{"compound": "NbSnSe4", "space_group": "P-3m1", "system": "neutral Se vacancy (next to 3 Sn), 24-atom cell", "method": "DFT (r2SCAN)", "density of states within about 0.4 eV of the Fermi level [states/eV per atom]": 0.367}
{"compound": "trigonal ZrTa5C6", "space_group": "P-3m1", "method": "DFT-PBEsol", "density of states within about 0.4 eV of the Fermi level [states/eV per atom]": 0.302}
{"compound": "trigonal GeSi2C2Sn", "space_group": "P3m1", "method": "DFT (LDA)", "density of states within about 0.4 eV of the Fermi level [states/eV per atom]": 0.116}
{"compound": "monoclinic Ir4Pt2CoNiSi8", "space_group": "Cm", "method": "DFT (r2SCAN)", "density of states within about 0.4 eV of the Fermi level [states/eV per atom]": 0.188}
{"compound": "monoclinic TaMo3S6Se2", "space_group": "Pm", "system": "neutral Mo_i, 24-atom cell", "method": "GFN1-xTB (tight binding)", "remark": "doubtful: the cells may differ in a second way, such as a distortion that only some of them made, so their differences needn't come from the stated change", "density of states within about 0.4 eV of the Fermi level [states/eV per atom]": 0.399}
{"compound": "rhombohedral Pt4Bi3Sb5", "space_group": "R3", "method": "DFT (r2SCAN)", "density of states within about 0.4 eV of the Fermi level [states/eV per atom]": 0.216, "energy of mixing from PtBi2 and PtSb2 in the Pa-3 structure [meV/atom]": 10.40}
{"compound": "orthorhombic TiHfGe2Si2", "space_group": "F222", "method": "DFT-PBEsol", "density of states within about 0.4 eV of the Fermi level [states/eV per atom]": 0.341}
{"compound": "Zr2TaTiSi8", "space_group": "C222", "method": "DFT (LDA)", "density of states within about 0.4 eV of the Fermi level [states/eV per atom]": 0.261}
{"compound": "rhombohedral BaHfCCl", "space_group": "R3m", "method": "DFT (r2SCAN)", "density of states within about 0.4 eV of the Fermi level [states/eV per atom]": 0.336}
{"compound": "tetragonal hafnium nitride", "space_group": "I4/mmm", "system": "under +0.75% of biaxial strain in the (001) plane", "method": "DFT (r2SCAN)", "density of states within about 0.4 eV of the Fermi level [states/eV per atom]": 0.295}
{"compound": "trigonal CSi3", "space_group": "P3m1", "system": "neutral C_i, 36-atom cell", "method": "DFT-PBEsol", "density of states within about 0.4 eV of the Fermi level [states/eV per atom]": 0.229}
{"compound": "cubic In4As3N", "space_group": "P-43m", "method": "SCAN", "density of states within about 0.4 eV of the Fermi level [states/eV per atom]": 0.104}